{"formula": "Ba16 Hf3 O48 Ti12 Zr1", "sg": "I4mm, no. 107", "xc": "HSEsol", "magnetization M [μ_B/atom]": 0.00}